Computed values

compound, symmetry, case, functional, Seebeck coefficient S at T = 600 K and doping concentration 1e+18 cm⁻³ [μV/K], Seebeck coefficient S at T = 600 K and doping concentration 1e+19 cm⁻³ [μV/K], Seebeck coefficient S at T = 600 K and doping concentration 1e+20 cm⁻³ [μV/K], Seebeck coefficient S at T = 600 K and doping concentration 1e+21 cm⁻³ [μV/K]
Hf2 O5 Se2 Y2, "I4/mmm, No. 139", mobile holes (h⁺), r2SCAN+SOC, 536, 338, 147, 54